La4FeAg2 (space group C2/m), at 6 GPa by HSEsol+SOC => V/N 23.3 Å^3/atom